First-principles data

Formula; System; Method; Remark; Result
freestanding (101)-oriented tetragonal ZrO2 (P42/nmc) thin film with a thickness of 6 cation layers; indexed on a 3.6 × 3.6 × 5.2 Å cell, with 2 H2O taken up on each face, doped with 2 Y for Zr and 1 O vacancy per 45 Å² cell, dopants in the outermost cation layer; PBEsol on r2SCAN+rVV10 geometries; "not checked against measurements; sensitive to the arrangement of H"; change in vacuum-level offset upon doping (face nearer the dopants minus far face) -1.12 eV
unsupported 6-cation-layer (001) slab cleaved from ferroelectric o-Hf0.5Zr0.5O2 (Pca21); polar axis c, Hf and Zr in alternating planes, 1×2 cell, with 2 OH⁻ on the positive face and 2 H⁺ on the negative face, doped with 1 Ca for Hf and 1 O vacancy per 53 Å² cell, dopants in the middle layers; PBEsol on r2SCAN+rVV10 geometries; "not checked against measurements; includes a rearrangement of a face; sensitive to the arrangement of H; its sign can depend on which middle layer the dopants took"; ΔE_vac(doped) − ΔE_vac(undoped) with ΔE_vac taken as positive minus negative polar face -0.39 eV
free-standing wz-AlN(0001) (bulk space group P6_3mc, thickness of 7 cation layers); 2×2 cell, 3 pairs of OH⁻ (+ face) and H⁺ (− face), 1 Al → Y per 33 Å² cell, dopants in the outermost cation plane at the + face; LDA on r2SCAN+rVV10 geometries; "not checked against measurements; includes a lasting rearrangement of the host; sensitive to the arrangement of H"; ΔE_vac(doped) − ΔE_vac(undoped) with ΔE_vac taken as positive minus negative polar face -0.09 eV
unsupported 6-cation-layer (111) slab cleaved from ferroelectric o-Hf0.5Zr0.5O2 (Pca21); polar axis c, Hf and Zr in alternate planes, with 1 × (OH⁻ added on the positive face and H⁺ added on the negative face), doped with 1 Sr for Hf and 1 O vacancy per 45 Å² cell, dopants in the outermost cation layer at the polarization's negative face; r2SCAN+rVV10; "not checked against measurements; includes a lasting rearrangement of the host; sensitive to the arrangement of H"; ΔE_vac(doped) − ΔE_vac(undoped) with ΔE_vac taken as positive minus negative polar face 0.82 eV
unsupported 6-cation-layer (001) slab cleaved from ferroelectric o-ZrO2 (Pca21); polar c axis, 1×2 cell, 2 OH⁻ on the P+ face and 2 H⁺ on the P− face, 2 Nd_Zr + 1 V_O per 53 Å² cell, Nd in the outermost cation layer of the P+ face; r2SCAN+rVV10; "not checked against measurements; includes a lasting rearrangement of the host; sensitive to the arrangement of H"; ΔE_vac(doped) − ΔE_vac(undoped) with ΔE_vac taken as positive minus negative polar face -0.28 eV